DFT results

CdNa2Se4Si (space group I-42m) was studied in HSE06 hybrid DFT, where its computed band gap equals 2.78 eV.
Within PET-MAD-S 1.6 (machine-learned potential), a substitutional Pb impurity at the Sb site (Pb_{Sb}) in Mo5Sb4 (space group I4/m) (1 in 12) is found to have a substitution energy of 0.93 eV.
Zr substituting for Ta in Ta2CSb2 (space group R-3m) (1 in 14) was studied in r²SCAN+D3(BJ), where its substitution energy equals -0.95 eV.
Within mBEEF, the (001) surface of AgSrTe3V (space group P2_1/m) (9.4 Å film) is found to have a magnetic moment of 0.33 μB per atom.
The (010) surface of VNiGe (space group P21/m) (12.1 Å film) was studied in DFT (PBEsol), where its work function equals 4.73 eV.
The (110) surface of CuNi5 (space group P4/mmm) (6.9 Å film) was studied in DFT (PBEsol), where its density of states within about 0.2 eV of the Fermi level equals 1.623 states/eV per atom, its spin polarisation near the Fermi level equals -77.63 % and its largest spin moment on one atom equals 0.725 μB.
Within r2SCAN meta-GGA, the (110) surface of Pd2Pt4V (space group C2/m) (10.5 Å film) is found to have a computed band gap of 0.00 eV.
The (111) surface of Co (space group Fm-3m) (8.0 Å film) was studied in HSE06 hybrid DFT, where its density of states within about 0.2 eV of the Fermi level equals 0.180 states/eV per atom, its spin polarisation near the Fermi level equals 25.53 % and its largest spin moment on one atom equals 2.074 μB.
Within PET-MAD-S 1.6 (machine-learned potential), a substitutional Si impurity at the Sb site (Si_{Sb}) in P3SbSn2Zn2 (space group C2) (1 in 4) is found to have a substitution energy of 0.79 eV.
Within r2SCAN meta-GGA, a substitutional Cu impurity at the Mn site (Cu_{Mn}) in MnO6Sc2Ti (space group R3) (1 in 4) (remark: doubtful: the moment doesn't fit the electron count, so bands are partly filled on this k-mesh) is found to have a net spin moment of the cell of 14.49 μB and a largest spin moment on one atom of 4.048 μB.
The (110) surface of SrAsH (space group P21/m) (9.5 Å film) was studied in HSE06 hybrid DFT, where its surface energy equals 0.32 J/m².
Within DFT (PBEsol), a substitutional Ru impurity at the Cu site (Ru_{Cu}) in Cu2O3Sr (space group Cmmm) (1 in 12) (remark: doubtful: two programs disagree under PBEsol) is found to have a substitution energy of 0.90 eV.
The (10-10) surface of Ca6Pd2Ge (space group P-62m) (6.7 Å film) was studied in r²SCAN+SOC, where its work function equals 2.55 eV.
The neutral Ta self-interstitial (Ta_{i}) in Nb2Se8TaW (space group Pmm2) (24-atom cell, from the pure elements) was studied in r²SCAN+D3(BJ), where its formation energy equals -0.46 eV.
Within r²SCAN+rVV10, a substitutional Mg impurity at the Zn site (Mg_{Zn}) in AuZnZr2 (space group I4/mmm) (1 in 8) is found to have a substitution energy of 0.64 eV.
Within DFT (PBEsol), La3Bi2S (space group P-3m1) is found to have an elastic constant C33 of 85.51 GPa, an elastic constant C44 of 52.56 GPa, a Poisson's ratio (Hill average) of 0.274, a longitudinal speed of sound in a polycrystal of 3.714 km/s, a transverse speed of sound in a polycrystal of 2.071 km/s and an elastic Debye temperature of 217.7 K.
Within DFT-LDA, the (110) surface of Al2CuRu (space group Fm-3m) (10.5 Å film) (remark: doubtful: it includes the strain energy of another functional's geometry) is found to have a surface energy of 1.72 J/m².
A neutral As vacancy (site 4 of 5) in As5Te7I (space group P1) (26-atom cell, from the pure elements) was studied in r²SCAN+D3(BJ), where its formation energy equals 1.82 eV.
Within DFT (PBEsol), a substitutional Mn impurity at the Cu site (Mn_{Cu}) (site 3 of 3) in AlCa2Cu4Ge3 (space group C222) (1 in 12) is found to have a substitution energy of 0.99 eV.
Within r2SCAN meta-GGA, neutral F at an interstitial site (F_{i}) in MoO10TiV2 (space group P4) (28-atom cell) is found to have a computed widest gap near the Fermi level of 1.370 eV and a computed gap between filled and empty levels of 0.173 eV.
Within PBEsol+U, the (110) surface of Ca2O7V2 (space group C2/m) (5.6 Å film) is found to have an ionization energy of 6.40 eV.
Within DFT (PBEsol), a (10-11) film of Fe3Ga2 (about 8 Å thick, with Mo for the outermost Fe) is found to have a magnetic moment of 0.54 μB per atom.
Within DFT (PBEsol), a neutral missing Mg atom (V_{Mg}) in Cd3MgO4 (space group Cmmm) (32-atom cell, from the pure elements) is found to have a formation energy of 6.60 eV.
Within mTASK, Cl substituting for F in HfVF6 (space group Fm-3m) (4.17% Cl) is found to have a net spin moment of the cell of 12 μB and a largest spin moment on one atom of 2.846 μB.